First-principles data

[CCSD(T)//PBE0-D3(BJ)] gas-phase reaction Mo(CO)5(PF3) → Mo(CO)5 + PF3: bond strength as the dissociation enthalpy at T = 298 K = 161.3 kJ mol⁻¹